Computed values

Formula  Symmetry  System  Theory  Remark  Result
beta-gallia  -  Zn-vacancy pair (Zn_Ga–V_O)  r2SCAN  -  trap level E_t − E_v (+/-) 2.22 eV
(110) InCu2BSe4 surface  I-4, tetragonal  Se termination above CuIn, from the bulk band edges  HSE06  -  E_vac − E_CBM 3.89 eV
ZnGa2Se4  P-42m  interstitial Se, in the growth that favours it most  r²SCAN with HSE06 band edges  further charges may be stable  formation energy with the Fermi level at midgap 2.04 eV
(100) CoRb2F4 surface  I4/mmm, tetragonal  CoRb2F4 termination above CoRb2F4, from the bulk band edges  HSE06  -  E_vac − E_CBM 0.32 eV